| Compound | Space group | Case | Functional | Result |
|---|---|---|---|---|
| C4HfNb5 | C2/m | (1 0 0) face, film 13.2 angstroms in thickness | HSE06 | WF 4.3 eV |
| Rh3Ga2Al2 | R-3m | (0001) surface, 13.5 Å film | r²SCAN+SOC | calculated band gap Eg 0.0 eV |